DFT results

Crystal; System; Method; Remark; Result
OH-terminated amorphous SiO2 (4.1 OH nm⁻²); band of the antisymmetric Si-Cl stretch of Cl bonded to Si (3 modes per cell) at the reacting site after the step O-H* + Si2Cl6 → O-Si(SiCl3)Cl2* + HCl (SiCl3 = trichlorosilyl), cell area 1.5 nm²; r²SCAN+rVV10; "not checked against measurements; one small patch, and a learned potential made the glass; the product may have lower forms"; infrared intensity (per cell, field normal to the surface) 68 km/mol
bare monoclinic HfO2(-111); "band of the antisymmetric Hf-O stretch of O bonded to three Hf (mixed with the skeletal bend at Hf bonded to seven O; one mode per cell) at the reacting site after the step HfCl4 → HfCl3* + Cl*, 1.3 nm² cell"; GGA-PBEsol; "not checked against measurements; the product may have lower forms; rough, from few k-points"; infrared intensity (per cell, summed over both in-plane directions) 340 km/mol